Calculated properties

orthorhombic Ni2Si (dinickel silicide) [Pnma], interstitial C (C_{i}) diffusion, highest-energy TS for 3D migration, C coordination: 3 Ni + 1 Si / r2SCAN / lower vibrational energy ħω of C perpendicular to the migration path (host atoms fixed) 79 meV / energy ħω of the higher of the two C modes transverse to the diffusion path (frozen lattice) 106 meV
orthorhombic IrSi (iridium monosilicide) [Pnma], one C atom captured by the Ir monovacancy, 3 Si and 1 Ir around the carbon atom / r2SCAN / lowest of the three local vibrational mode energies of C (host atoms fixed) 68 meV / second-lowest of the three local vibrational mode energies of C (host atoms fixed) 74 meV / highest vibrational mode energy ħω of C (host atoms fixed) 90 meV
Ni2Al3 [P-3m1], C migration by the interstitial mechanism, at the highest saddle for diffusion within the (001) plane, C next to 2 Al and 2 Ni / r2SCAN / lower vibrational energy ħω of C perpendicular to the migration path (host atoms fixed) 47 meV / energy ħω of the higher of the two C modes transverse to the diffusion path (frozen lattice) 94 meV
cubic Rh (rhodium metal) [Fm-3m], interstitial C (C_{i}) diffusion, C in 4-fold Rh coordination at the rate-determining saddle point for three-dimensional diffusion / r2SCAN / lower vibrational energy ħω of C perpendicular to the migration path (host atoms fixed) 97 meV / energy ħω of the higher of the two C modes transverse to the diffusion path (frozen lattice) 97 meV
Ti [P63/mmc], C trapped at a vacancy, C next to 6 Ti / r2SCAN / lowest of the three local vibrational mode energies of C (host atoms fixed) 69 meV / second-lowest of the three local vibrational mode energies of C (host atoms fixed) 74 meV / highest vibrational mode energy ħω of C (host atoms fixed) 75 meV
cubic Pd (palladium) [Fm-3m], interstitial C (C_{i}) diffusion, C in 4-fold Pd coordination at the rate-determining saddle point for three-dimensional diffusion / r2SCAN (remark: run without spin, though r2SCAN would give the crystal moments) / lower vibrational energy ħω of C perpendicular to the migration path (host atoms fixed) 89 meV / energy ħω of the higher of the two C modes transverse to the diffusion path (frozen lattice) 89 meV
cubic PtAl2 (platinum dialuminide) [Fm-3m], interstitial C (C_{i}) diffusion, highest-energy TS for 3D migration, C coordination: 2 Al + 2 Pt / r2SCAN / lower vibrational energy ħω of C perpendicular to the migration path (host atoms fixed) 56 meV / energy ħω of the higher of the two C modes transverse to the diffusion path (frozen lattice) 84 meV
CuAl2 [I4/mcm], C trapped at a vacancy of Cu, C next to 5 Al / r2SCAN / lowest of the three local vibrational mode energies of C (host atoms fixed) 51 meV / second-lowest of the three local vibrational mode energies of C (host atoms fixed) 63 meV / highest vibrational mode energy ħω of C (host atoms fixed) 89 meV